[DFT-PBEsol] NbAu2 (P6/mmm, #191), Nb-site Mn, 1 in 9 (remark: doubtful): net spin magnetic moment per cell = 3.926 μ_B
[M06-SX] RhPd3Te6 (R3, #146), Pd-site Fe (site 2 of 3), 1 in 12: net spin magnetic moment per cell = 3.773 μ_B, max. atomic spin moment ms = 3.236 μ_B
[hybrid DFT (HSE06)] Ca3Cu2Zn2P4 (P-3m1, #164), P-site Si (3-fold site), 1 in 12 (remark: doubtful): net spin magnetic moment per cell = 0.000 μ_B, max. atomic spin moment ms = 0.000 μ_B
[DFT (LDA)] powellite (CaMoO4), Ca-site Na, 1 in 8 (remark: doubtful: the moment doesn't fit the electron count, so bands are partly filled on this k-mesh): net spin magnetic moment per cell = 0.533 μ_B, max. atomic spin moment ms = 0.031 μ_B
[r2SCAN+D3(BJ)] Zn2Cl3Br (Pmm2), Sb substituting for Zn (next to 2 Br and 2 Cl), 1 in 8: net spin magnetic moment per cell = 1 μ_B, max. atomic spin moment ms = 0.406 μ_B
[DFT-PBEsol] ScBi3S6 (R-3, #148), S-site As (site 2 of 2), 1 in 24: net spin magnetic moment per cell = 1 μ_B, max. atomic spin moment ms = 0.307 μ_B
[TM] Ba2AlNbO6 (Fm-3m, #225), Nb-site Mo, 1 in 4: net spin magnetic moment per cell = 0.997 μ_B, max. atomic spin moment ms = 0.766 μ_B
[DFT-PBEsol] BiCrF6 (R-3, #148), neutral Cr self-interstitial, 32-atom cell: net spin magnetic moment per cell = 18 μ_B, max. atomic spin moment ms = 3.262 μ_B
[DFT (r2SCAN)] CdSiP2 chalcopyrite, Cd-site Mn, 1 in 10: net spin magnetic moment per cell = 5 μ_B, max. atomic spin moment ms = 4.265 μ_B
[r2SCAN+D3(BJ)-ATM] HfZrS4, neutral S vacancy (next to 1 Hf and 2 Zr) in a sheet, 24-atom cell: net spin magnetic moment per cell = 1.988 μ_B, max. atomic spin moment ms = 0.377 μ_B
[MS-PBEl] Mg7ZnO8 (Pmmm), P substituting for O (site 1 of 4), 1 in 16: net spin magnetic moment per cell = 1 μ_B, max. atomic spin moment ms = 0.317 μ_B
[DD-RSH-CAM] CdZnIn4O8 (C2/m), neutral In vacancy (6-fold site), 28-atom cell: net spin magnetic moment per cell = 3 μ_B, max. atomic spin moment ms = 0.812 μ_B
[DFT-PBEsol] Bi2O2Se (I4/mmm, #139), Bi-site Nb, 1 in 10 (remark: doubtful: the moment doesn't fit the electron count, so bands are partly filled on this k-mesh): net spin magnetic moment per cell = 1.203 μ_B, max. atomic spin moment ms = 0.483 μ_B
[DFT-PBEsol] FeGa3 (P42/mnm, #136), Ga-site Mn (3-fold site), 1 in 24: net spin magnetic moment per cell = 4 μ_B, max. atomic spin moment ms = 3.520 μ_B
[WC] SrCaSb (I4/mmm, #139), Sb-site Si, 1 in 10: net spin magnetic moment per cell = 1 μ_B, max. atomic spin moment ms = 0.070 μ_B
[HSE12s] cubic perovskite BaFeO3, O-site Cl, 1 in 24: net spin magnetic moment per cell = 33.01 μ_B, max. atomic spin moment ms = 3.983 μ_B
[r2SCAN+D3(BJ)] Na2CaGeBr6 (R3), Te substituting for Br (site 1 of 2), 1 in 18: net spin magnetic moment per cell = 1 μ_B, max. atomic spin moment ms = 0.528 μ_B
[DFT-PBEsol] WTi3O8 (Pmm2, #25), neutral O vacancy (site 4 of 6), 24-atom cell: net spin magnetic moment per cell = 0.000 μ_B, max. atomic spin moment ms = 0.000 μ_B
[DFT-PBEsol] Ti3GeO8 (P2), neutral Ti vacancy (site 1 of 3), 24-atom cell: net spin magnetic moment per cell = 4 μ_B, max. atomic spin moment ms = 0.460 μ_B
[DFT-PBEsol] wurtzite GaN (P63mc, #186), Ga-site Rh, 1 in 18: net spin magnetic moment per cell = 2 μ_B, max. atomic spin moment ms = 0.957 μ_B
[DFT-PBEsol] rhombohedral LaAlO3 (R-3c, #167), La-site Pb, 1 in 8: net spin magnetic moment per cell = 0.926 μ_B, max. atomic spin moment ms = 0.148 μ_B
[optPBE-vdW] ScMnF5 (C2/c, #15), neutral F vacancy (site 1 of 3), 28-atom cell: net spin magnetic moment per cell = 19 μ_B, max. atomic spin moment ms = 4.559 μ_B
[DFT (r2SCAN)] SrMnTeO6 (P312, #149), neutral O vacancy, 27-atom cell: net spin magnetic moment per cell = 9 μ_B, max. atomic spin moment ms = 2.715 μ_B
[DFT-PBEsol] La2Si2O7 (P1, #1), O-site Cl (site 11 of 14), 1 in 28: net spin magnetic moment per cell = 1 μ_B, max. atomic spin moment ms = 0.155 μ_B
[r2SCAN+D3(BJ)] CaP2O4H4 (C2/c, #15), neutral H vacancy (site 1 of 2), 66-atom cell: net spin magnetic moment per cell = 1 μ_B, max. atomic spin moment ms = 0.125 μ_B
[WC] Li2O (Fm-3m), As substituting for O, 1 in 16: net spin magnetic moment per cell = 1 μ_B, max. atomic spin moment ms = 0.257 μ_B
[DFT (r2SCAN)] TaV3Ga2C2 (P3m1, #156), vanadium-site Fe (site 1 of 3), 8.33% Fe (remark: doubtful): net spin magnetic moment per cell = 1.336 μ_B
[DFT-PBEsol] chalcopyrite MgSiAs2 (I-42d), Cu substituting for Mg, 1 in 16 (remark: doubtful: the moment doesn't fit the electron count, so bands are partly filled on this k-mesh): net spin magnetic moment per cell = 0.749 μ_B, max. atomic spin moment ms = 0.136 μ_B
[AK13] SrRuIrO6 (P312, #149), neutral Sr self-interstitial, 27-atom cell (remark: doubtful): net spin magnetic moment per cell = 5 μ_B, max. atomic spin moment ms = 1.728 μ_B
[PBEsol+U] MgPtO3 (R3c, #161), Mg-site Cu, 1 in 8: net spin magnetic moment per cell = 1 μ_B, max. atomic spin moment ms = 0.546 μ_B
[r2SCAN+D4] RbAgH2Br4 (I222, #23), Br-site S, 1 in 16: net spin magnetic moment per cell = 1 μ_B
[AM05] AuGaSe2 (P42/m, #84), Se-site P, 1 in 16: net spin magnetic moment per cell = 1 μ_B, max. atomic spin moment ms = 0.591 μ_B